Task: estimate the r2SCAN shifted to the HSE06 gap result for rhombohedral HgGa4P4Se [R3m, rhombohedral].
Answer: refractive index at 589 nm (across c) 3.37 and refractive index at 589 nm (along c) 3.54

Task: estimate the r2SCAN+rVV10 shifted to the HSE06 gap result for orthorhombic Tl5Nb2S4Br9 [Immm, orthorhombic].
Answer: refractive index at 589 nm (along a) 2.40, refractive index at 589 nm (along b) 2.45 and refractive index at 589 nm (along c) 2.57

Q: What does r2SCAN+rVV10 shifted to the HSE06 gap give for rhombohedral Li4CuI5 [R3m, rhombohedral]?
A: The refractive index at 589 nm (across c) is 1.92 and the refractive index at 589 nm (along c) is 1.90.

Task: estimate the r2SCAN shifted to the HSE06 gap result for monoclinic Sr2CdIrO6 [P2_1/c, monoclinic].
Answer: refractive index at 589 nm (at 36° from a) 2.74, refractive index at 589 nm (at 15° from c) 2.75 and refractive index at 589 nm (at 26° from b) 2.96

Q: What does r2SCAN+rVV10 shifted to the HSE06 gap give for monoclinic Ba6AuP3 [P2_1/m, monoclinic]?
A: The refractive index at 589 nm (at 6° from c) is 2.67, the refractive index at 589 nm (along b) is 3.05 and the refractive index at 589 nm (nearly perpendicular to the bc plane) is 3.28.

Q: What does r2SCAN+rVV10 shifted to the HSE06 gap give for triclinic C17H14Cl2O4 [P-1, triclinic]?
A: The refractive index at 589 nm (at 33° from c) is 1.68, the refractive index at 589 nm (at 27° from a) is 1.76 and the refractive index at 589 nm (at 27° from b) is 1.85.

Task: estimate the r2SCAN+rVV10 shifted to the HSE06 gap result for monoclinic Na3Dy2BiTe6 [C2/m, monoclinic].
Answer: refractive index at 589 nm (perpendicular to the ab plane) 3.05, refractive index at 589 nm (along b) 3.39 and refractive index at 589 nm (along a) 3.40

Q: What does r2SCAN+rVV10 shifted to the HSE06 gap give for tetragonal K2HgGeTe4 [I-42m, tetragonal]?
A: The refractive index at 589 nm (across c) is 3.01 and the refractive index at 589 nm (along c) is 4.26.

Task: estimate the r2SCAN+rVV10 shifted to the HSE06 gap result for triclinic C7H6ClNO5 [P-1, triclinic].
Answer: refractive index at 589 nm (at 31° from b) 1.53, refractive index at 589 nm (at 40° from a) 1.96 and refractive index at 589 nm (at 46° from c) 2.05

Q: What does r2SCAN+rVV10 shifted to the HSE06 gap give for triclinic C12H15NOS [P-1, triclinic]?
A: The refractive index at 589 nm (nearly perpendicular to the ac plane) is 1.66, the refractive index at 589 nm (at 21° from c) is 1.94 and the refractive index at 589 nm (at 37° from a) is 2.15.

Q: What does r2SCAN+rVV10 shifted to the HSE06 gap give for monoclinic Cs3YNp2Se6 [C2/m, monoclinic]?
A: The refractive index at 589 nm (perpendicular to the ab plane) is 2.34, the refractive index at 589 nm (along a) is 2.64 and the refractive index at 589 nm (along b) is 2.86.

Q: What does r2SCAN shifted to the HSE06 gap give for orthorhombic LaY3V4O16 [C222, orthorhombic]?
A: The refractive index at 589 nm (along a) is 2.19, the refractive index at 589 nm (along b) is 2.01 and the refractive index at 589 nm (along c) is 2.01.

Task: estimate the r2SCAN shifted to the HSE06 gap result for tetragonal ZnO [I4cm, tetragonal].
Answer: refractive index at 589 nm (across c) 1.94 and refractive index at 589 nm (along c) 1.98
When ZnO (P63mc) is measured, the refractive index is 1.95 (single crystal, at 1550 nm, along c, hydrothermally grown, rutile prism coupling). When ZnO (wurtzite, P63mc) is measured, the refractive index is 2.02 (single crystal, at 589 nm, in the basal plane, 298 K).

Q: What does r2SCAN+U shifted to the HSE06 gap give for monoclinic Li2CoO3 [C2/m, monoclinic]?
A: The refractive index at 589 nm (along c) is 2.41, the refractive index at 589 nm (perpendicular to the bc plane) is 2.69 and the refractive index at 589 nm (along b) is 2.79.

Q: What does r2SCAN+rVV10 shifted to the HSE06 gap give for rhombohedral BaBi2SnS6 [R3, rhombohedral]?
A: The refractive index at 589 nm (across c) is 3.92 and the refractive index at 589 nm (along c) is 3.73.

Q: What does r2SCAN shifted to the HSE06 gap give for monoclinic LiLa2TcO6 [P2_1/c, monoclinic]?
A: The refractive index at 589 nm (along b) is 0.57, the refractive index at 589 nm (at 55° from c) is 0.84 and the refractive index at 589 nm (at 20° from a) is 1.67.

Task: estimate the r2SCAN shifted to the HSE06 gap result for orthorhombic NaIO2F2 [Cmcm, orthorhombic].
Answer: refractive index at 589 nm (along a) 1.69, refractive index at 589 nm (along b) 1.61 and refractive index at 589 nm (along c) 1.84

Task: estimate the r2SCAN+rVV10 shifted to the HSE06 gap result for Fr2Mg2Po3 [C2/m].
Answer: refractive index at 589 nm (along b) 2.54, refractive index at 589 nm (at 51° from c) 2.67 and refractive index at 589 nm (at 18° from a) 2.73

Q: What does r2SCAN+rVV10 shifted to the HSE06 gap give for monoclinic HgPuCl6 [C2/m, monoclinic]?
A: The refractive index at 589 nm (along b) is 2.00, the refractive index at 589 nm (at 52° from c) is 2.18 and the refractive index at 589 nm (at 33° from a) is 2.28.

Task: estimate the r2SCAN+rVV10 shifted to the HSE06 gap result for monoclinic AuIn5Se8 [C2, monoclinic].
Answer: refractive index at 589 nm (at 45° from a) 3.11, refractive index at 589 nm (at 44° from c) 3.15 and refractive index at 589 nm (along b) 3.19

Q: What does r2SCAN+rVV10 shifted to the HSE06 gap give for BaSrS2 [P63/mmc]?
A: The refractive index at 589 nm (across c) is 2.18 and the refractive index at 589 nm (along c) is 2.23.

Task: estimate the r2SCAN+rVV10 shifted to the HSE06 gap result for monoclinic SrBiSe3 [C2/m, monoclinic].
Answer: refractive index at 589 nm (perpendicular to the bc plane) 3.78, refractive index at 589 nm (along b) 4.97 and refractive index at 589 nm (along c) 4.50

Task: estimate the r2SCAN+rVV10 shifted to the HSE06 gap result for tetragonal MnGa2Se4 [P-42m, tetragonal].
Answer: refractive index at 589 nm (across c) 2.75 and refractive index at 589 nm (along c) 2.81

Task: estimate the r2SCAN+rVV10 shifted to the HSE06 gap result for monoclinic KInAs [C2/m, monoclinic].
Answer: refractive index at 589 nm (along c) 3.18, refractive index at 589 nm (along b) 3.59 and refractive index at 589 nm (perpendicular to the bc plane) 3.75

Task: estimate the r2SCAN+rVV10 shifted to the HSE06 gap result for trigonal Cs4Ag6S5 [P31m, trigonal].
Answer: refractive index at 589 nm (across c) 2.22 and refractive index at 589 nm (along c) 2.14

Q: What does r2SCAN+U shifted to the HSE06 gap give for triclinic MnV3Sb2(PO4)6 [P1, triclinic]?
A: The refractive index at 589 nm (at 65° from c) is 1.82, the refractive index at 589 nm (at 39° from c) is 1.85 and the refractive index at 589 nm (at 22° from a) is 1.98.

Q: What does r2SCAN+rVV10 shifted to the HSE06 gap give for Rb2MnCr2Se6 [C2/m]?
A: The refractive index at 589 nm (perpendicular to the ab plane) is 2.83, the refractive index at 589 nm (along a) is 3.23 and the refractive index at 589 nm (along b) is 3.27.

Q: What does r2SCAN+rVV10 shifted to the HSE06 gap give for monoclinic C13H17BCl2N2 [Cc, monoclinic]?
A: The refractive index at 589 nm (along b) is 1.69, the refractive index at 589 nm (at 29° from a) is 1.74 and the refractive index at 589 nm (at 49° from c) is 1.83.

Q: What does r2SCAN+rVV10 shifted to the HSE06 gap give for monoclinic FrCuAu2S2 [C2/m, monoclinic]?
A: The refractive index at 589 nm (at 8° from c) is 2.26, the refractive index at 589 nm (nearly perpendicular to the bc plane) is 2.62 and the refractive index at 589 nm (along b) is 2.69.

Q: What does r2SCAN+U shifted to the HSE06 gap give for triclinic MnIn2F6 [P-1, triclinic]?
A: The refractive index at 589 nm (at 23° from a) is 1.69, the refractive index at 589 nm (at 45° from b) is 1.74 and the refractive index at 589 nm (at 26° from c) is 1.91.

Task: estimate the r2SCAN shifted to the HSE06 gap result for trigonal PtAgTlH6 [P312, trigonal].
Answer: refractive index at 589 nm (across c) 2.68 and refractive index at 589 nm (along c) 2.55

Q: What does r2SCAN+rVV10 shifted to the HSE06 gap give for triclinic C24H24Cl6Cu2N4O8 [P-1, triclinic]?
A: The refractive index at 589 nm (at 16° from b) is 1.57, the refractive index at 589 nm (at 37° from c) is 1.70 and the refractive index at 589 nm (at 51° from a) is 1.83.